{"formula": "Hf2CrRh", "sg": "P4/mmm", "case": "(110) surface, 6.8 Å film", "xc": "PBEsol+DMFT", "largest lasting moment of a d shell in the paramagnet [μB]": 3.411, "largest instantaneous moment of a d shell [μB]": 3.669}
{"formula": "Sn2WMo2S10", "sg": "Cm", "xc": "PBEsol+DMFT", "largest lasting moment of a d shell in the paramagnet [μB]": 0.087, "largest instantaneous moment of a d shell [μB]": 1.733}
{"formula": "Co2FeSi", "sg": "Fm-3m", "xc": "PBEsol+DMFT", "largest lasting moment of a d shell in the paramagnet [μB]": 2.514, "largest instantaneous moment of a d shell [μB]": 2.721}
{"formula": "Ti4O5", "sg": "I4/m", "xc": "PBEsol+DMFT", "largest lasting moment of a d shell in the paramagnet [μB]": 0.167, "largest instantaneous moment of a d shell [μB]": 1.435}
{"formula": "Ag6NiF8", "sg": "R-3", "xc": "PBEsol+DMFT", "largest lasting moment of a d shell in the paramagnet [μB]": 1.919, "largest instantaneous moment of a d shell [μB]": 1.940}
{"formula": "rhombohedral trinickel carbide", "xc": "PBEsol+DMFT", "largest lasting moment of a d shell in the paramagnet [μB]": 0.069, "largest instantaneous moment of a d shell [μB]": 1.051}
{"formula": "TaFe(110)", "sg": "Pm-3m", "case": "film 6.4 angstroms in thickness", "xc": "PBEsol+DMFT", "largest lasting moment of a d shell in the paramagnet [μB]": 0.539, "largest instantaneous moment of a d shell [μB]": 1.802, "mass enhancement of the quasiparticles": 1.476}
{"formula": "NbRh", "sg": "P4/mmm", "case": "In substituting for Nb, 12.5% In", "xc": "PBEsol+DMFT", "largest lasting moment of a d shell in the paramagnet [μB]": 0.153, "largest instantaneous moment of a d shell [μB]": 1.732}